Computed values

With PBEsol, we obtain for Ti2NbIn in Fm-3m an electronic DOS in a window of about ±0.2 eV centered on the Fermi energy of 0.879 states/eV per atom, a Fermi velocity averaged over the Fermi surface of 3.580 10⁵ m/s, a VRH shear modulus G of 50.27 GPa, a Hill-averaged Young's modulus of 134.3 GPa, a C11 of 182.4 GPa and a C12 of 113.1 GPa.
Calculations on ZnY2ScN in P4/mmm with sX-LDA yield an electronic DOS in a window of about ±0.2 eV centered on the Fermi energy of 0.573 states/eV per atom.
With optB88-vdW, we obtain for NbMo5PtAl in Pmm2 an electronic DOS in a window of about ±0.2 eV centered on the Fermi energy of 0.917 states/eV per atom.
Calculations on VTaCSe2 in P3m1 (+1.5% (11-20) biaxial strain) with vdW-DF-C09 yield an electronic DOS in a window of about ±0.2 eV centered on the Fermi energy of 0.233 states/eV per atom, a total energy per atom referenced to zero strain of 3.726 meV/atom and an avg. in-plane stress (+ = tension) of 2.488 GPa.